Simulation summary

Q: What does r2SCAN give for the F<sub>i</sub>–Si<sub>Ge</sub> pair in diamond-cubic Ge (at the measured lattice, charge -1, C3v symmetry, local vibrational mode: the highest of 2, mainly a stretch of Si-F) (remark: the cell may be too small; may depend on the cell's size and k-points)?
A: The harmonic vibrational frequency is 454 cm^-1 and the harmonic wavenumber for ²⁸Si → ³⁰Si isotopic substitution at the Si atom of the defect is 448 cm^-1.

Task: estimate the HSE06 result for an O vacancy with extra H near the As-terminated In<sub>0.5</sub>Ga<sub>0.5</sub>As(001)/Al<sub>2</sub>O<sub>3</sub> interface (1.8 Å inside the amorphous Al<sub>2</sub>O<sub>3</sub> layer from interface 1, the top As-terminated (001) In<sub>0.5</sub>Ga<sub>0.5</sub>As face) (remark: one site in one model; shallow levels aren't counted).
Answer: charge state stable throughout the band gap of In<sub>0.5</sub>Ga<sub>0.5</sub>As 1 e

Q: What does CCSD(T)//ωB97X-D3(BJ) give for gaseous BCl2(NEt2) (name: dichloro(diethylamino)borane) (remark: not checked against measurements; the ion is at best metastable)?
A: The anion VDE is 0.58 eV.

Q: What does rev-vdW-DF2 give for the band of the bend of OH bonded to two Hf (the highest in wavenumber of 3 such; 2 modes per cell) at the reacting site before the step O-H* + HfCp2Cl2 → O-Hf(C5H5)2Cl* + HCl on hydroxylated monoclinic HfO<sub>2</sub>(-111) with terminal and bridging OH densities of 2.3 and 2.3 nm⁻² respectively (slab model with a cell area of 1.3 nm²) (remark: such values missed their lab check in r2SCAN+rVV10; other bonds also changed, which the equation doesn't show)?
A: The intensity-weighted ⟨ν̃_harm⟩ is 809 cm^-1.

Task: estimate the r2SCAN on r2SCAN+rVV10 geometries result for the reaction Si-CH3 + CH3OH → Si-OCH3 + CH4 of one molecule with one Si-CH3 bond in hydrogenated amorphous silicon carbide (SiC:H) with 42% H (modelled as Si40C44H60) (at one 1.85 Å bond picked for a low transition state, with the attacked Si bonded to 4 C, and the leaving C to 3 H and 1 Si at angles of 105°, 111° and 116° to the bond) (remark: barely checked against measurements; the glass is a bond-switching model; probably about 0.2 eV too low, to judge by coupled cluster on molecules).
Answer: E(TS) − E(free molecule) − E(empty glass) 2.04 eV and activation energy E<sub>a</sub> from the lowest-energy pre-reaction state at the bond 1.51 eV

Task: estimate the PBEsol result for the step along [011] on the (100) surface of Pt (Fm-3m) (unreconstructed, one layer high, from the vicinal (7 -1 1) surface with terraces 9.7 Å wide).
Answer: step relaxation energy per period (unrelaxed minus relaxed) 198 meV, excess broken bonds over the flat terrace per repeat unit of the step edge (bond length ≤ 3.32 Å) 1, translational period parallel to the ledge 2.77 Å and h<sub>step</sub> 1.96 Å

Q: What does CCSD(T)//ωB97X-D3(BJ) give for the gas-phase dissociation BMe2(OtBu) → BMe2 + OtBu (remark: not checked against measurements)?
A: The bond strength (BDE, 0 K) is 5.86 eV.

Q: What does HSE06 ΔSCF on r2SCAN geometries give for a Ga atom (with a share of the trapped electrons; neighbours O at 1.89, 1.94 and 1.99 Å; nearest metal Ga at 2.44 Å; 3.18 Å from the defect) at interstitial H (charge -1; as a hydroxyl; nearest metals Ga at 2.4 Å, Zn at 2.5 Å, Zn at 2.7 Å, Ga at 3.2 Å and Ga at 3.2 Å) in amorphous oxide of Ga and Zn in the atomic ratio 2:1 (remark: not checked against measurements; a learned potential made the glass; metals trap two of the electrons; without the cell's charged background, about 0.2 eV higher per unit of positive charge)?
A: The Ga 2p core-level binding energy shift relative to the Ga average in the defect-free film is -0.31 eV.